amorphous indium gallium zinc oxide with an atomic ratio of In:Ga:Zn = 1:2:1, In atom (neighbours O at 2.05, 2.17, 2.26 and 2.31 Å; H at 1.75 Å; nearest metal Ga at 2.92 Å; 1.75 Å from the defect) at an O vacancy holding one H (charge -1; as H on metal; the missing O was bonded to 2 In and 1 Ga; nearest metals Zn at 1.6 Å, Ga at 1.7 Å, In at 2.3 Å, In at 2.5 Å and In at 3.7 Å) | LAK ΔSCF on r2SCAN geometries (remark: not checked against measurements; a learned potential made the glass; metals trap two of the electrons, and in HSE06 such forms are almost never as stable as charge +1; without the cell's charged background, about 0.2 eV higher per unit of positive charge) | In 3d BE shift vs. mean In BE of the defect-free film -0.06 eV
amorphous In-Zn-O with In:Zn = 1:3, In atom (neighbours O at 2.11, 2.11, 2.16, 2.20, 2.31 and 2.55 Å; nearest metal Zn at 3.01 Å), no defects, quench #7 | HSE06 ΔSCF on r2SCAN geometries (remark: not checked against measurements; a learned potential made the glass) | In 3d BE shift vs. mean In BE of the defect-free film 0.44 eV
a-HfO2 on a-InGaZnO4, In atom (bonded to 4 O at 2.03 to 2.12 Å; 3.4 Å from the defect's centre; 5.6 Å into the amorphous InGaZnO4 from the other interface) at an O vacancy (charge +2; 6.3 Å into the amorphous InGaZnO4 from the interface) in a stack | HSE06 ΔSCF (remark: atoms' shifts narrowly missed their lab check; one small model of the interface; includes a wider rearrangement of the stack; atoms move off their sites) | In 3d BE shift vs. the same atom without the defect 0.92 eV
amorphous indium gallium zinc oxide with an atomic ratio of In:Ga:Zn = 3:2:1, In atom (with a share of the trapped electrons; neighbours O at 2.08, 2.13 and 2.18 Å; nearest metal In at 2.95 Å; 4.0 Å from the defect) at an O vacancy holding one H (charge -1; as H on metal; the missing O was bonded to 2 In, 1 Ga and 1 Zn; nearest metals Ga at 1.9 Å, Zn at 2.1 Å, In at 2.2 Å, In at 2.4 Å and In at 3.6 Å) | LAK ΔSCF on r2SCAN geometries (remark: not checked against measurements; a learned potential made the glass; it may ionize in a larger cell; metals trap two of the electrons, and in HSE06 such forms are almost never as stable as charge +1; without the cell's charged background, about 0.2 eV higher per unit of positive charge) | In 3d BE shift vs. mean In BE of the defect-free film -0.87 eV
a-SiO2 on a-InGaZnO4, In atom (bonded to 5 O at 2.01 to 2.15 Å; 3.8 Å from the defect's centre; 4.8 Å into the amorphous InGaZnO4 from the interface) at interstitial O (charge 0; 3.2 Å into the amorphous InGaZnO4 from the interface) in a stack | HSE06 ΔSCF (remark: atoms' shifts narrowly missed their lab check; one small model of the interface; includes a wider rearrangement of the stack) | ΔE_B(In 3d) referenced to the average line position inside the a-InGaZnO4 layer without the defect -0.13 eV
amorphous In-Ga oxide (In:Ga = 2:1), In atom (with a share of the trapped electrons; neighbours O at 2.12, 2.25, 2.27 and 2.29 Å; nearest metal Ga at 2.75 Å; 1.97 Å from the defect) at an O vacancy holding one H (charge -1; as H on metal; the missing O was bonded to 2 In and 1 Ga; nearest metals Ga at 1.5 Å, In at 2.0 Å, In at 2.6 Å, In at 3.2 Å and Ga at 3.2 Å) | r2SCAN ΔSCF (remark: not checked against measurements; a learned potential made the glass; it may ionize in a larger cell; metals trap two of the electrons, and in HSE06 such forms are almost never as stable as charge +1; without the cell's charged background, about 0.2 eV higher per unit of positive charge) | In 3d BE shift vs. mean In BE of the defect-free film -0.44 eV
amorphous In-Zn-O with In:Zn = 2:1, In atom (with a share of the trapped electrons; neighbours O at 2.09, 2.20, 2.20 and 2.46 Å; nearest metal In at 3.13 Å; 1.71 Å from the defect) at an O vacancy (charge 0; the missing O was bonded to 3 In and 1 Zn; nearest metals In at 1.7 Å, In at 2.2 Å, Zn at 2.3 Å, In at 2.7 Å and Zn at 3.4 Å) | LAK ΔSCF on r2SCAN geometries (remark: not checked against measurements; a learned potential made the glass; it may ionize in a larger cell) | In 3d BE shift vs. mean In BE of the defect-free film -0.71 eV
amorphous In-Ga-O with In:Ga = 1:1, In atom (with a share of the trapped electrons; neighbours O at 2.12, 2.15, 2.21 and 2.33 Å; nearest metal Ga at 2.63 Å; 1.85 Å from the defect) at an O vacancy (charge 0; the missing O was bonded to 1 In and 2 Ga; nearest metals Ga at 1.4 Å, In at 1.9 Å, Ga at 2.2 Å, In at 3.6 Å and Ga at 3.7 Å) | r2SCAN ΔSCF (remark: not checked against measurements; a learned potential made the glass) | In 3d BE shift vs. mean In BE of the defect-free film -0.38 eV
amorphous indium gallium zinc oxide with an atomic ratio of In:Ga:Zn = 1:3:6, In atom (with a share of the trapped electrons; neighbours O at 2.11, 2.19 and 2.19 Å; nearest metal Zn at 2.60 Å; 2.87 Å from the defect) at interstitial H (charge -1; as a hydroxyl; nearest metals Ga at 2.5 Å, Zn at 2.7 Å, Ga at 2.8 Å, Zn at 2.9 Å and In at 2.9 Å) | LAK ΔSCF on r2SCAN geometries (remark: not checked against measurements; a learned potential made the glass; metals trap two of the electrons, and in HSE06 such forms are almost never as stable as charge +1; includes a lasting rearrangement of the glass; without the cell's charged background, about 0.2 eV higher per unit of positive charge) | In 3d BE shift vs. mean In BE of the defect-free film -0.53 eV
amorphous In-Ga-Zn oxide (In:Ga:Zn = 10:1:1), In atom (neighbours O at 2.09, 2.10, 2.16, 2.16 and 2.30 Å; nearest metal Ga at 3.01 Å), defect-free, quenched sample 6 | HSE06 ΔSCF on r2SCAN geometries (remark: not checked against measurements; a learned potential made the glass) | In 3d BE shift vs. mean In BE of the defect-free film 0.17 eV
amorphous indium gallium zinc oxide with an atomic ratio of In:Ga:Zn = 2:3:1, In atom (neighbours O at 2.09, 2.09, 2.11, 2.15, 2.23 and 2.61 Å; nearest metal Ga at 3.23 Å), no defects, quench #7 | r2SCAN ΔSCF (remark: not checked against measurements; a learned potential made the glass) | In 3d BE shift vs. mean In BE of the defect-free film -0.25 eV
amorphous indium gallium zinc oxide with an atomic ratio of In:Ga:Zn = 3:1:1, nearest metal to an H on metal at an O vacancy holding two H (charge 0) | LAK ΔSCF on r2SCAN geometries (remark: not checked against measurements; a learned potential made the glass; some sites aren't minima in HSE06) | avg. ΔBE(In 3d) (6 In sites, vs. mean In BE of the defect-free film) 0.11 eV | In 3d binding energy minus its mean value in the defect-free film (minimum over 6 In sites) -0.51 eV | XPS binding-energy shift of In 3d from the indium average in the defect-free film (highest value among 6 sites where the probed atom is In) 0.53 eV | site-to-site variation (1σ) in the In 3d core-level shift across the 6 sites where the atom in question is In 0.39 eV
amorphous indium gallium zinc oxide with an atomic ratio of In:Ga:Zn = 5:1:6, In atom (neighbours O at 2.08, 2.08, 2.09 and 2.41 Å; H at 1.71 Å; nearest metal Zn at 2.84 Å; 1.71 Å from the defect) at an O vacancy with one H 3.3 Å away (charge -1; as H on metal; the missing O was bonded to 2 In and 2 Zn; the metals nearest to the vacant site are In at 1.6 Å, Zn at 1.8 Å, Zn at 2.0 Å, Zn at 2.3 Å and Zn at 3.6 Å) | r2SCAN ΔSCF (remark: not checked against measurements; a learned potential made the glass; it may ionize in a larger cell; metals trap two of the electrons, and in HSE06 such forms are almost never as stable as charge +1; without the cell's charged background, about 0.2 eV higher per unit of positive charge) | In 3d BE shift vs. mean In BE of the defect-free film -0.48 eV
a-Al2O3 on a-InGaZnO4, In atom (bonded to 5 O at 2.08 to 2.44 Å; 2.4 Å from the defect's centre; 6.0 Å into the amorphous InGaZnO4 from the other interface) at an O vacancy with added F (charge +1; 6.0 Å into the amorphous InGaZnO4 from the interface) in a stack | PBEsol ΔSCF on HSE06 geometries (remark: atoms' shifts narrowly missed their lab check; one small model of the interface; includes a wider rearrangement of the stack) | ΔE_B(In 3d) referenced to the average line position inside the a-InGaZnO4 layer without the defect 0.24 eV | In 3d ΔBE (initial-state part, ref. mean BE inside a-InGaZnO4 without the defect) 0.24 eV | core-hole relaxation contribution to the In 3d chemical shift vs. the defect-free a-InGaZnO4 interior average 0.00 eV
amorphous In-Zn-O with In:Zn = 5:1, In atom (neighbours O at 2.02, 2.12, 2.15, 2.17 and 2.20 Å; nearest metal In at 3.17 Å; 2.36 Å from the defect) at an O vacancy (charge +2; the missing O was bonded to 4 In; nearest metals In at 2.2 Å, In at 2.2 Å, In at 2.4 Å, In at 2.4 Å and In at 3.0 Å) | LAK ΔSCF on r2SCAN geometries (remark: not checked against measurements; a learned potential made the glass; without the cell's charged background, about 0.2 eV higher per unit of positive charge) | In 3d BE shift vs. mean In BE of the defect-free film -0.10 eV
am-In2O3, In atom (neighbours O at 2.12, 2.12, 2.14, 2.20, 2.25 and 2.38 Å; nearest metal In at 3.32 Å; 2.42 Å from the defect) at interstitial H (charge +1; as a hydroxyl; nearest metals In at 2.4 Å, In at 2.6 Å, In at 2.7 Å, In at 2.9 Å and In at 3.0 Å) | LAK ΔSCF on r2SCAN geometries (remark: not checked against measurements; a learned potential made the glass; without the cell's charged background, about 0.2 eV higher per unit of positive charge) | In 3d BE shift vs. mean In BE of the defect-free film 0.09 eV
amorphous In-Ga oxide (In:Ga = 1:5), In atom (with a share of the trapped electrons; neighbours O at 2.13, 2.20, 2.29 and 2.32 Å; nearest metal Ga at 2.86 Å; 1.69 Å from the defect) at an O vacancy (charge 0; the missing O was bonded to 1 In and 2 Ga; nearest metals Ga at 1.4 Å, In at 1.7 Å, Ga at 2.6 Å, Ga at 3.5 Å and Ga at 3.5 Å) | r2SCAN ΔSCF (remark: not checked against measurements; a learned potential made the glass; includes a lasting rearrangement of the glass) | In 3d BE shift vs. mean In BE of the defect-free film -0.66 eV
reduced-density amorphous InGaZnO4 (ρ = 5.24 g cm⁻³), In atom (with a share of the trapped electrons; neighbours O at 2.10, 2.17, 2.20, 2.24 and 2.32 Å; nearest metal In at 2.86 Å; 1.98 Å from the defect) at an O vacancy with one H 2.6 Å away (charge -1; as H on metal; the missing O was bonded to 2 In and 2 Zn; the metals nearest to the vacant site are In at 1.6 Å, In at 2.0 Å, Zn at 2.2 Å, Zn at 2.3 Å and Ga at 3.4 Å) | HSE06 ΔSCF on r2SCAN geometries (remark: not checked against measurements; a learned potential made the glass; metals trap two of the electrons, and in HSE06 such forms are almost never as stable as charge +1; without the cell's charged background, about 0.2 eV higher per unit of positive charge) | In 3d BE shift vs. mean In BE of the defect-free film -0.78 eV
a-HfO2 on a-In3GaZn2O8, In atom (bonded to 5 O at 2.00 to 2.28 Å; 3.6 Å from the defect's centre; 2.9 Å into the amorphous In3GaZn2O8 from the interface) at N on O's site with added H (charge +5; spin moment 1 μB; 1.8 Å into the amorphous In3GaZn2O8 from the interface) in a stack | PBEsol ΔSCF on HSE06 geometries (remark: atoms' shifts narrowly missed their lab check; one small model of the interface; the mean of any spin-split line; includes a wider rearrangement of the stack; atoms move off their sites) | ΔE_B(In 3d) referenced to the average line position inside the a-In3GaZn2O8 layer without the defect 0.54 eV
amorphous In-Ga-Zn oxide (In:Ga:Zn = 4:1:1), In atom (with a share of the trapped electrons; neighbours O at 2.10, 2.13 and 2.14 Å; nearest metal In at 2.74 Å; 3.69 Å from the defect) at interstitial H (charge -1; as a hydroxyl; nearest metals Zn at 2.5 Å, In at 2.5 Å, In at 2.7 Å, In at 2.8 Å and In at 3.0 Å) | LAK ΔSCF on r2SCAN geometries (remark: not checked against measurements; a learned potential made the glass; metals trap two of the electrons, and in HSE06 such forms are almost never as stable as charge +1; includes a lasting rearrangement of the glass; without the cell's charged background, about 0.2 eV higher per unit of positive charge) | In 3d BE shift vs. mean In BE of the defect-free film -0.07 eV
zinc-blende InP, H-P pair (H_i–P_In), charge +1, atom: In with 4 P at 2.54 to 2.65 Å, 4.1 Å from the defect | PBEsol ΔSCF on r2SCAN geometries (remark: such values missed their lab check, which had only other elements; one k-point can split like atoms by about 0.3 eV) | In 3d core-level shift relative to the perfect crystal 0.33 eV
amorphous In-Zn-O with In:Zn = 1:1, In atom (neighbours O at 2.12, 2.25, 2.26, 2.30 and 2.33 Å; H at 1.79 Å; nearest metal In at 3.15 Å; 1.79 Å from the defect) at interstitial H (charge -1; as H on metal; nearest metals In at 1.8 Å, Zn at 2.6 Å, In at 3.1 Å, Zn at 3.1 Å and Zn at 3.1 Å) | r2SCAN ΔSCF (remark: not checked against measurements; a learned potential made the glass; usually not the lowest form at this charge; without the cell's charged background, about 0.2 eV higher per unit of positive charge) | In 3d BE shift vs. mean In BE of the defect-free film -0.34 eV
amorphous indium gallium zinc oxide with an atomic ratio of In:Ga:Zn = 5:1:3, In atom (with a share of the trapped electrons; neighbours O at 2.07, 2.10, 2.26 and 2.29 Å; nearest metal In at 2.83 Å; 1.98 Å from the defect) at an O vacancy holding one H (charge -1; as H on metal; the missing O was bonded to 2 In and 2 Zn; nearest metals In at 1.7 Å, In at 2.0 Å, Zn at 2.3 Å, Zn at 2.9 Å and Ga at 3.6 Å) | HSE06 ΔSCF on r2SCAN geometries (remark: not checked against measurements; a learned potential made the glass; it may ionize in a larger cell; metals trap two of the electrons, and in HSE06 such forms are almost never as stable as charge +1; without the cell's charged background, about 0.2 eV higher per unit of positive charge) | In 3d BE shift vs. mean In BE of the defect-free film -0.53 eV
amorphous In-Ga-O with In:Ga = 3:1, In atom (with a share of the trapped electrons; neighbours O at 2.08, 2.11, 2.13 and 2.28 Å; nearest metal In at 2.94 Å; 1.83 Å from the defect) at an O vacancy (charge 0; the missing O was bonded to 3 In; nearest metals In at 1.6 Å, In at 1.8 Å, In at 2.3 Å, Ga at 3.6 Å and In at 3.8 Å) | r2SCAN ΔSCF (remark: not checked against measurements; a learned potential made the glass) | In 3d BE shift vs. mean In BE of the defect-free film -0.38 eV
amorphous In-Ga-O with In:Ga = 1:2, In atom (with a share of the trapped electrons; neighbours O at 2.06, 2.12, 2.36 and 2.36 Å; nearest metal Ga at 2.60 Å; 3.05 Å from the defect) at interstitial H (charge -1; as a hydroxyl; nearest metals Ga at 2.5 Å, Ga at 2.6 Å, In at 2.8 Å, In at 3.0 Å and In at 3.1 Å) | LAK ΔSCF on r2SCAN geometries (remark: not checked against measurements; a learned potential made the glass; metals trap two of the electrons, and in HSE06 such forms are almost never as stable as charge +1; includes a lasting rearrangement of the glass; without the cell's charged background, about 0.2 eV higher per unit of positive charge) | In 3d BE shift vs. mean In BE of the defect-free film -0.29 eV